DFT results

* SrCd2O3 [Immm]: AFQMC on cohesion (with the RPA's size correction) AFQMC cohesive energy 3.87 eV atom⁻¹, correlation share of E_coh 46 %
* Nb2Cr4C3 [P2_1/m]: r2SCAN maximum atomic magnetic moment μ_max 2.79 Bohr magnetons, magnetization 0.00 T, abs(P(E_F)) 0.00 %
* Li4Ca2MgSi2N6 [C2/m]: r2SCAN shear modulus of elasticity 90 GPa, Young's modulus 212 GPa
* Tl5Si2 [I4/mmm]: r2SCAN ΔE_f 0.3 eV atom⁻¹